Simulation summary

1. silver chromium disulfide (AgCrS$_{2}$) (space group R3m), ferromagnetic configuration: r2SCAN calculated electronic band gap 1.05 eV
2. HfSi2GeO8 (space group Pm): PBEsol heat of formation -2.57 eV/atom